formula  space group  system  method  remark  result
ScGa₂N₃(010)  Cmc2₁, orthorhombic  8.6 Å slab  HSE06  -  E_vac − E_VBM 6.05 eV
Hf₃FePt₁₂  P4/mmm, tetragonal  -  rMS-RPBEl  -  DOS within ~0.4 eV of E_F 0.438 states/eV per atom; spin polarization P close to the Fermi level -22.66 %; maximum local spin moment 3.590 Bohr magnetons
SrIn₅(100)  Cmmm, orthorhombic  7.0 Å slab  WC  doubtful: it includes the strain energy of another functional's geometry  specific surface energy 0.62 J m⁻²
PbSn₂ZnS₄  P1, triclinic  -  sX-LDA  -  theoretical band-gap energy 0.99 eV